Simulation summary

With GGA-PBEsol, we obtain for layered hexagonal (held flat) AlN with Gd on 16.7% of the cation sites (clamped to the wurtzite phase's (0001) plane at -3% biaxial strain, one quasi-random Al40Gd8N48 cell) (remark: not checked against measurements) a unit-cell parameter a of 3.137 Å and a lattice constant c of 5.723 Å.
Calculations on Gd-substituted Ga₀.₇₅Sc₀.₂₅N in the layered hexagonal phase, kept flat, with Gd at 8.33% cation-site occupancy (σ = 0, single SQS configuration, Ga₃₂Sc₁₂Gd₄N₄₈) with r²SCAN+rVV10 (remark: not checked against measurements) yield a unit-cell parameter a of 3.477 Å and a lattice constant c of 4.627 Å.
With r²SCAN, we obtain for lanthanum-doped zinc blende AlN, 4.17 at.% on the cation sublattice (σ = 0, single SQS configuration, Al₄₆La₂N₄₈) (remark: not checked against measurements) a unit-cell parameter a of 4.420 Å.
Calculations on Zn and Ti co-doped wurtzite AlN (8.33% and 8.33% of cation sites, respectively) (σ = 0, single SQS configuration, Al₄₀Zn₄Ti₄N₄₈) with DFT-LDA (remark: not checked against measurements) yield a unit-cell parameter a of 3.119 Å and a lattice constant c of 4.952 Å.